Calculated properties

[PBEsol] Al12V in Im-3, Hg_Al defect, substitution level 1/24: density of states within about 0.4 eV of the Fermi level = 0.549 states/eV per atom
[rVV10] SnWS2Se2 in Cm: bulk modulus = 27 GPa
[PBEsol] Co3Rh2 in R-3m: density of states within about 0.2 eV of the Fermi level = 1.349 states/eV per atom, spin polarisation near the Fermi level = -16.39 %, shear modulus (Hill average) = 126.1 GPa, Young's modulus (Hill average) = 321.9 GPa, elastic constant C11 = 456.9 GPa, elastic constant C12 = 157.6 GPa
[BEEF-vdW] AgCuGeS3 in P1 (remark: doubtful: it includes the strain energy of another functional's geometry): energy of mixing from Cu2GeS3 and Ag2GeS3 in the Cc structure = 8.502 meV/atom